Calculated properties

Within DFT-PBEsol, the band of the Si-O stretch of OH bonded to Si (one mode per cell) at the reacting site after the step O-H* + MoO2Cl2 → O-MoO2Cl* + HCl on Si(100)-(2×1), with one OH and one H on each dimer, and every OH on the same side of the row (1.2 nm² cell) (remark: the product may have lower forms) is found to have a wave number (harmonic) of 766 cm-1.
Within DFT-PBEsol, antipolar orthorhombic (Pbca) ZrO2 with N on 3.12% of the anion sites and compensating vacancies on 1.56% of the O sites (clamped to the polar phase's (111) plane at -2% biaxial strain, in its own lowest orientation, Zr32O61N2 cell) (remark: not checked against measurements) is found to have an energy relative to the polar orthorhombic Pca2_1 film of -10.3 meV per formula unit.
the reaction Al(CH2CHCH2)(CH3)* → Al(CH3)* + CH2CHCH2* on Al-terminated Ni2Al3(10-11) was studied in optB88-vdW//rev-vdW-DF2 (remark: the same calculation in rev-vdW-DF2 missed its lab check), where its forward barrier E_a,fwd, referenced to the adsorbed reactant equals 0.25 eV.
A Ga atom (with a share of the trapped electrons; neighbours O at 1.90, 1.92 and 1.98 Å; nearest metal In at 2.69 Å; 2.34 Å from the defect) at interstitial H (charge -1; as a hydroxyl; nearest metals Ga at 2.3 Å, In at 2.5 Å, Ga at 2.5 Å, In at 2.6 Å and In at 2.9 Å) in amorphous oxide with a metal composition of In:Ga:Zn = 3:2:1 was studied in LAK ΔSCF on r²SCAN geometries (remark: not checked against measurements; a learned potential made the glass; metals trap two of the electrons, and in HSE06 such forms are almost never as stable as charge +1; includes a lasting rearrangement of the glass; without the cell's charged background, about 0.2 eV higher per unit of positive charge), where its ΔE_B(Ga 2p) with respect to the pristine-film Ga average equals -0.43 eV.
the aqueous oxidation of the Si-B bond of SiH2(OH)-BH3⁻ (a cluster model of boron-doped silicon) by ClO⁻ (3 further explicit waters, etchant at 1 mol/L, one-step oxidation) was studied in DLPNO-CCSD(T)/CBS//B3LYP-D4 plus ωB97M-V/SMD solvation (remark: this method missed its lab check; continuum solvation is poor at so high a charge; only the oxidant's O transfer was searched, and its Cl transfer may be much faster), where its free energy of activation ΔG_act (25 °C, max. rise from reactants or any prior minimum) equals 80.9 kJ/mol and its log10 of the reaction rate per bond in 1/s from the Eyring equation at 25 °C with 1 M etchant equals -1.4.
Within binary-encounter-Bethe (BEB) theory on G0W0 levels//ωB97X-D3(BJ), gaseous MgCl(SMe) (name: chloro(methanethiolato)magnesium) (remark: this method missed its lab check) is found to have a peak total electron-impact ionisation cross-section of 13.7 Å².
Within r²SCAN-D4//ωB97X-D3(BJ), the gas-phase dissociative electron attachment e⁻ + La(vinyl)3 → La(vinyl)2 + C2H3⁻ (remark: not checked against measurements) is found to have a thermochemical threshold at 0 K of 2.61 eV.
Within PBE0-D4//rev-vdW-DF2, solid Zr(C15H27N2)(C7H7) (C15H27N2 has SMILES CC(C)(C)c1nc(C(C)(C)C)c(C(C)(C)C)[n-]1, C7H7 has SMILES C1=CC=C[CH-]C=C1) (molecular crystal, SG P21/c, 4 f.u./primitive cell) (remark: the same calculation in rev-vdW-DF2 missed its lab check on differences between like compounds) is found to have a static-lattice sublimation energy of 102.8 kJ/mol, a ΔH_subl at 298 K (est., static energy less 2RT) of 97.8 kJ/mol and a D4 London dispersion contribution to the sublimation energy (no vibrations) of 117.6 kJ/mol.
the surface step Zr(CH3)F3* + H* → ZrF3* + CH4* on the Al-terminated (110) surface of D0_23 ZrAl3 was studied in r²SCAN+rVV10//rev-vdW-DF2 (remark: this method puts whole depositions too far uphill), where its Δ_rE for separately adsorbed species equals 0.59 eV.
Within optB88-vdW//rev-vdW-DF2, MoH2Cp2 adsorbed on Mo(321) precovered with 10.8 NH per nm² (supercell area of 1.67 nm²) (remark: the same calculation in rev-vdW-DF2 missed its lab check on clean surfaces; a pose with a barely broken bond is lower; an adsorbed state may be short-lived) is found to have a surface binding energy of the adsorbate, E_b (negative if bound) of -0.64 eV.
Within PBE0-D3(BJ)//ωB97X-D3(BJ), the gas-phase protolysis AlH(CH3CH(CH3)O)(CH3) + H2 → AlH2(CH3CH(CH3)O) + CH4 (remark: the same calculation in ωB97M-V missed its lab check on activation energies) is found to have an activation enthalpy ΔH‡ at 298 K for the singlet pathway from isolated reactants of 114.9 kJ/mol.
a single Sb adatom at an A step (with a square microfacet) of Os(0001) was studied in DFT-PBEsol, where its energy change for attachment to the step from the lower terrace, relative to the terrace site equals -1.253 eV.
A zinc atom occupying a boron lattice site in c-BN (charge +1, spin 1, about C3v symmetry, nucleus: B with 4 N at 1.56 to 1.57 Å, 2.78 Å from the atom with the most spin, mean of 6 alike) was studied in r²SCAN on HSE06 geometries, where its e²qQ/h for ¹¹B equals -0.09 MHz and its spin density integrated over the atom's Voronoi cell equals -0.002 electrons.
the CH2OH* fragmentation step giving CH2* + OH* on a RuAl(110) slab with an Al/Ru mixed termination was studied in r²SCAN+rVV10//rev-vdW-DF2 (remark: the same calculation in rev-vdW-DF2 missed its lab check; the slab's lower magnetic state isn't used), where its forward barrier E_a,fwd, referenced to the adsorbed reactant equals 0.18 eV.
polar orthorhombic (Pca21) HfO2 with La on 12.5% of the cation sites and compensating vacancies on 3.12% of the O sites (epitaxially strained to the (001) plane of the polar phase at -2% biaxial strain, in its own lowest-energy orientation, single Hf28La4O62 SQS) was studied in DFT (r2SCAN) (remark: not checked against measurements), where its computed VBM–CBM gap (counting any defect levels) equals 4.5 eV.
rock-salt AlN co-doped with 8.33 at.% Li and 8.33 at.% P (cation basis) (fully relaxed, single Al40Li4P4N48 SQS) was studied in r²SCAN+rVV10 (remark: the same calculation in HSE06 missed its lab check), where its computed VBM–CBM gap (counting any defect levels) equals 2.9 eV.